Computed values

r2SCAN predicts that 4H-SiC (P63mc) with In on 0.781% of the Si sites (3.8×10²⁰ cm⁻³) (periodic array of neutral dopants, site beside 4 C (hexagonal), at the undoped r2SCAN lattice, a competing form, moved to the site beside 4 C (quasi-cubic), site symmetry 3m) (remark: not checked against measurements) has an energy with respect to the energetically favoured geometry of site symmetry 3m of 0.04 eV, a ⟨dNN⟩ around In of 2.127 Å, a shortest bond length around In of 2.111 Å, a maximum nearest-neighbour distance of In of 2.133 Å, a distance of In from the ideal lattice position of 0.02 Å and a total magnetization per dopant atom of 0.26 μ_B.